Simulation summary

DD-PBE0 on HSE06 geometries predicts that $\mathrm{Li_{Al}}$–$\mathrm{Mg_{Al}}$ in AlN (aluminum nitride) (charge -1, spin 1, about Cs symmetry, nucleus: Mg with 4 N at 2.01 to 2.05 Å, part of the defect, 2.02 Å from the atom with the most spin) has a magnesium-25 quadrupole coupling constant eQV_zz/h of 5.53 MHz and a ∫(ρ↑ − ρ↓) dV over the atom's Voronoi cell of 0.003 electrons. DD-PBE0 on HSE06 geometries predicts that Na on Mg's site next to a vacancy of Mg in MgO in Fm-3m (charge -1, spin 1, about C2v symmetry, nucleus: Mg with 6 O at 2.04 to 2.15 Å, 2.15 Å from the atom with the most spin, mean of 4 alike) has a magnesium-25 quadrupole coupling constant eQV_zz/h of 4.80 MHz and a ∫(ρ↑ − ρ↓) dV over the atom's Voronoi cell of -0.005 electrons. DD-PBE0 on HSE06 geometries gives $\mathrm{Li_{Zn}}$–$\mathrm{Mg_{Zn}}$ in ZnO (zinc oxide) (charge 0, spin 1/2, about Cs symmetry, nucleus: Mg with 4 O at 1.93 to 1.97 Å, part of the defect, 3.28 Å from the atom with the most spin) a magnesium-25 quadrupole coupling constant eQV_zz/h of -3.43 MHz and a ∫(ρ↑ − ρ↓) dV over the atom's Voronoi cell of -0.001 electrons. DD-PBE0 on HSE06 geometries gives Mg on Si's site next to Si on C's site in 4H-SiC in P63mc (4H polytype, charge -1, spin 1/2, on the quasi-cubic site of C and the quasi-cubic site of Si, about C3v symmetry, nucleus: Mg with 4 C at 2.03 to 2.41 Å and 4 Si at 2.40 to 2.64 Å, part of the defect, 2.4 Å from the atom with the most spin) a magnesium-25 quadrupole coupling constant eQV_zz/h of 19.9 MHz and a ∫(ρ↑ − ρ↓) dV over the atom's Voronoi cell of 0.079 electrons. r2SCAN on HSE06 geometries predicts that $\mathrm{Cd_{Ga}}$–$\mathrm{Mg_{Ga}}$ in GaN (gallium nitride) (charge -1, spin 1/2, about Cs symmetry, nucleus: Mg with 4 N at 2.02 to 2.05 Å, part of the defect, 2.05 Å from the atom with the most spin) has a magnesium-25 quadrupole coupling constant eQV_zz/h of 6.83 MHz and a ∫(ρ↑ − ρ↓) dV over the atom's Voronoi cell of 0.002 electrons. DD-PBE0 on HSE06 geometries gives $\mathrm{Mg_{Al}}$–$\mathrm{N_{O}}$ in sapphire (alumina) (charge +3, spin 1/2, about C1 symmetry, nucleus: Mg with 5 O at 1.89 to 2.16 Å and 1 N at 2.11 Å, part of the defect, 2.11 Å from the atom with the most spin) a magnesium-25 quadrupole coupling constant eQV_zz/h of -14.8 MHz and a ∫(ρ↑ − ρ↓) dV over the atom's Voronoi cell of 0.006 electrons.